First-principles data

| Crystal | Functional | Remark | Reaction enthalpy at 298 K [kJ mol⁻¹] |
|---|---|---|---|
| gas-phase reaction Al(CH2CHCH2)(N(CH3)2)2 → Al(CH2CHCH)(N(CH3)2) + HN(CH3)2 | r2SCAN+rVV10//PBE0-D3(BJ) | not checked against measurements | 169.5 |